Computed values

DFT-r2SCAN run on Er2Mo2C3 (space group No. 12) finished: L* (CIELAB colour) = 73, a* = -1, colour coordinate b* = 8, chroma in the CIE L*a*b* colour space = 8
DFT-r2SCAN run on Cu2MnSn (space group No. 225) finished: L* (CIELAB colour) = 80, a* = 2, colour coordinate b* = 2, chroma in the CIE L*a*b* colour space = 3